First-principles data

Q: What does PBE0-D3(BJ)/SMD//B3LYP-D4 give for the aqueous cleavage of the Ge-Ge bond of GeH3-GeH3 (a cluster model of germanium) by water (3 further explicit waters, in pure water, direct path with no adduct) (remark: this method missed its lab check)?
A: The G_rel of the reactant complex (RC) at 25 °C, with the infinitely separated reactants set to zero is 20.5 kJ/mol, the ΔG(separated reactants → intermediate) at 25 °C, with the bond cleaved and a new substituent on the central atom is 142.4 kJ/mol, the free energy of the hydrogen-transfer transition state TS2 with respect to the isolated reactants at 25 °C is 144.2 kJ/mol and the Gibbs free energy change from the separated reactants to the product complex at 25 °C is 42.3 kJ/mol.

Q: What does ωB97M-V/C-PCM//B3LYP-D4 give for the aqueous cleavage of the Sn-O bond of Sn(OH)3-OIn(OH)2(H2O) (a cluster model of an oxide of In, Ga, Zn or Sn, such as IGZO or ITO) by F⁻ (3 further explicit waters, etchant at 1 mol/L, a path on which the metal first binds the new group) (remark: this method missed its lab check; includes the metal's uptake of water; the metal may hold too few waters; forms with a further bridge, which can be much lower, were left out)?
A: The G_rel of the reactant complex (RC) at 25 °C, with the infinitely separated reactants set to zero is -73.5 kJ/mol, the G_rel of the 1st TS (forming Sn–F bond, 25 °C, zero at separated reactants) is -55.5 kJ/mol, the Gibbs free energy change from the separated reactants to the bond-intact intermediate bearing a new non-water ligand on the metal center at 25 °C is -123.0 kJ/mol, the relative free energy of TS2 at 25 °C (Sn-O cleavage, separated reactants taken as zero) is -76.6 kJ/mol and the Gibbs free energy change from the separated reactants to the product complex at 25 °C is -78.4 kJ/mol.

Q: What does ωB97M-V/C-PCM//B3LYP-D4 give for the Si-Si bond-breaking attack of NH₂O⁻(aq) on the SiH₂(SiH₃)-SiH₃ cluster model of silicon (3 further explicit waters, etchant at 1 mol/L, associative path) (remark: this method missed its lab check)?
A: The G_rel of the reactant complex (RC) at 25 °C, with the infinitely separated reactants set to zero is 21.1 kJ/mol, the G_rel of the 1st TS (forming Si–O bond, 25 °C, zero at separated reactants) is 22.5 kJ/mol, the Gibbs free energy of the first intermediate (adduct) relative to the separated reactants at 25 °C is 4.8 kJ/mol, the free energy of the second transition state (Si–Si bond breaking) with respect to the isolated reactants at 25 °C is 34.5 kJ/mol, the G(INT2) − G(separated reactants) at 25 °C (bond broken, new group on the center) is 29.1 kJ/mol and the ΔG(TS3, H transfer) vs. separated reactants at 25 °C is 55.1 kJ/mol.

Task: estimate the PBE0-D3(BJ)/SMD//B3LYP-D4 result for Si–O bond cleavage in Si(OH)₃-OSiH₃ (a cluster model of SiO₂) by NH₂O⁻ in aqueous solution (3 further explicit waters, etchant at 1 mol/L, associative path) (remark: this method missed its lab check).
Answer: G_rel of the reactant complex (RC) at 25 °C, with the infinitely separated reactants set to zero -34.3 kJ/mol, G_rel of the 1st TS (forming Si–O bond, 25 °C, zero at separated reactants) 11.6 kJ/mol, Gibbs free energy of the intermediate (adduct) relative to the separated reactants at 25 °C 4.0 kJ/mol, relative free energy of TS2 at 25 °C (Si-O cleavage, separated reactants taken as zero) 32.2 kJ/mol and Gibbs free energy change from the separated reactants to the product complex at 25 °C -15.4 kJ/mol

Q: What does ωB97M-V/C-PCM//B3LYP-D4 give for the aqueous cleavage of the Ti-N bond of Ti(NH2)3-NHTi(NH2)3 (a cluster model of a nitrogen-rich nitride of Ti) by H3PO4 (3 further explicit waters, etchant at 1 mol/L, a path on which the metal first binds the new group) (remark: this method missed its lab check; includes the metal's uptake of water; the metal may hold too few waters; forms with a further bridge, which can be much lower, were left out)?
A: The G_rel of the reactant complex (RC) at 25 °C, with the infinitely separated reactants set to zero is -345.4 kJ/mol, the Gibbs free energy change from the separated reactants to the bond-intact intermediate bearing a new non-water ligand on the metal center at 25 °C is -427.9 kJ/mol and the Gibbs free energy change from the separated reactants to the product complex at 25 °C is -503.8 kJ/mol.

Task: estimate the DLPNO-CCSD(T)/CBS//B3LYP-D4 plus ωB97M-V/SMD solvation result for the aqueous cleavage of the Si-C bond of Si(OH)3-CH2NH2 (a cluster model of a low-k film, as made or after a plasma) by acid hydrolysis with H3O⁺ (3 further explicit waters, etchant at 1 mol/L, associative path) (remark: this method missed its lab check).
Answer: G_rel of the reactant complex (RC) at 25 °C, with the infinitely separated reactants set to zero -43.4 kJ/mol, G_rel of the 1st TS (forming Si–O bond, 25 °C, zero at separated reactants) -3.4 kJ/mol, Gibbs free energy of the intermediate (adduct) relative to the separated reactants at 25 °C -3.4 kJ/mol, second transition-state free energy at 25 °C for silicon–carbon bond cleavage with 2 hydrogen transfers, referenced to infinitely separated reactants 122.4 kJ/mol and Gibbs free energy change from the separated reactants to the product complex at 25 °C -155.6 kJ/mol

Q: What does LC-ωPBE-D3(BJ)/SMD//B3LYP-D4 give for the reaction of HF with InCl₂(H₂O)–AsH₂ (model compound for InAs) that cleaves the In–As linkage in aqueous solution (3 further explicit waters, etchant at 1 mol/L, a path on which the metal first binds the new group) (remark: this method missed its lab check; includes the metal's uptake of water; the metal may hold too few waters)?
A: The G_rel of the reactant complex (RC) at 25 °C, with the infinitely separated reactants set to zero is 12.3 kJ/mol, the ΔG_TS1 referenced to the separate reactants (In–F bond making and H transfer, T = 25 °C) is 30.5 kJ/mol, the ΔG of the first intermediate (bond unbroken, new non-aqua ligand on the metal) vs. separated reactants at 25 °C is 13.8 kJ/mol, the free energy of the hydrogen-transfer transition state TS2 with respect to the isolated reactants at 25 °C is 50.5 kJ/mol, the G(INT2) − G(separated reactants) at 25 °C (bond intact, new non-aqua ligand on the metal) is 6.4 kJ/mol and the Gibbs free energy change from the separated reactants to the product complex at 25 °C is 17.2 kJ/mol.

Q: What does r2SCAN-D4/SMD//B3LYP-D4 give for the aqueous oxidation of the Si-Si bond of SiH(OSiH3)2-SiH3 (a cluster model of silicon's native oxide) by HO2⁻ (3 further explicit waters, etchant at 1 mol/L, multistep oxidation) (remark: this method missed its lab check)?
A: The G_rel of the reactant complex (RC) at 25 °C, with the infinitely separated reactants set to zero is 27.5 kJ/mol, the Gibbs free energy of the intermediate (adduct) relative to the separated reactants at 25 °C is -13.5 kJ/mol, the relative Gibbs energy of TS2 at 25 °C (forming Si–O, breaking Si–Si and O–O, separated reactants = 0) is -10.6 kJ/mol and the Gibbs free energy change from the separated reactants to the product complex at 25 °C is -549.2 kJ/mol.